Calculated properties

| Crystal | Symmetry | System | Theory | Remark | Result |
|---|---|---|---|---|---|
| dissociation of adsorbed HCOOH into adsorbed CHOH and O on CH2CHCH2-precovered Ru(0001) (2.9 CH2CHCH2 per nm²) | - | slab cell with a surface area of 1.02 nm² | harmonic transition-state theory on rev-vdW-DF2 | this method missed its lab check on clean surfaces' barriers; any barrier to entering the layer is left out | log₁₀ of the reaction probability per gas-surface collision at 300 °C, without blocking by the layer -3.1 |
| chlorine diffusion along the CSL heterointerface of Rh(111) and Al-terminated α-phase Al2O3(0001) | - | 3:1 heterointerface supercell, azimuthal angle 30°, misfit strain of -2.2% and -2.2% accommodated in Al2O3 | RPBE | the same calculation in r2SCAN missed its lab check; an idealized interface; the cell's two interfaces act on each other across the thin layer | Q along [-101] (formation + migration) 2.01 eV; Q along [1-21] (formation + migration) 2.01 eV; activation energy difference relative to bulk diffusion, along the easiest direction -0.59 eV; activation energy in the easiest direction minus the bulk value, plus the segregation energy -2.65 eV |
| reaction of HF with Zn(OH)(SeH)(H2O)2 in water to give ZnF(OH)(H2O)2 and SeH2 | - | in pure water, 1 M undissociated molecules, continuum solvation only | PBE0-D3(BJ)/SMD//B3LYP-D4 | checked against only a few measurements; the continuum hydrates HF too weakly | ΔG at 25 °C 18.1 kJ/mol |
| amorphous In-Ga-Zn-O (In:Ga:Zn = 5:1:3) | - | In atom (neighbours O at 2.06, 2.11, 2.20, 2.28 and 2.60 Å; nearest metal In at 3.23 Å; 2.1 Å from the defect) at an O vacancy holding one H (charge 0; as H on metal; the missing O was bonded to 2 In and 2 Zn; nearest metals Zn at 2.0 Å, In at 2.1 Å, In at 2.1 Å, Zn at 3.2 Å and Zn at 3.5 Å) | r2SCAN | not checked against measurements; a learned potential made the glass; it may ionize in a larger cell; this method's Ga and In couplings were 30 to 70% too small in two measured radicals; the isotropic part lacks core polarization; this form is never the stable one in HSE06 | isotropic part of the ¹¹⁵In hyperfine tensor 1158 MHz; ¹¹⁵In A-tensor principal value (smallest by absolute value) 1127 MHz; ¹¹⁵In A-tensor principal value (middle by absolute value) 1131 MHz; principal value of A(¹¹⁵In) with the largest magnitude 1216 MHz |
| CoSi2 | Fm-3m | Sb on Si's site near Si on Co's site | PBEsol | not checked against measurements; probably only metastable against splitting into two defects | formation energy referenced to Sb substituting for Co -0.20 eV |
| amorphous gallium zinc oxide with an atomic Ga:Zn ratio of 5:1 | - | O atom (bonded to 3 Ga at 1.85 to 1.89 Å) (the 4th highest in coupling of 4 such), undefected host, quenched structure no. 8 | r²SCAN with semicore states | such values missed their lab check; a learned potential made the glass | ¹⁷O QCC (C_Q) 4.19 MHz |
| NiF2(110) | - | reaction Ni(NMe2)* + F* → Ni vacancy + NiF(NMe2)(g) at a top Ni atom (originally bonded to 5 F), 1.20 nm² slab cell | r²SCAN+rVV10 | not checked against measurements | etch product desorption energy 4.47 eV |
| HfO2(-111) (monoclinic, hydroxylated, 2.3 terminal OH + 2.3 bridging OH + 2.3 H2O per nm²) | - | surface Hf atom (bonded to 6 O, and to O of the adsorbate; 2.0 Å below the adsorbate-free surface's top heavy atom) beside intact adsorbed acetylacetone (enol), coverage 0.76 × 10¹⁴ cm⁻² | r²SCAN on r²SCAN+rVV10 geometries | at best metastable, as a reacted form is lower | Bader effective charge of hafnium in the ground state 2.68 e; Q_Bader of Hf (final state, incl. core-hole charge) 2.84 e |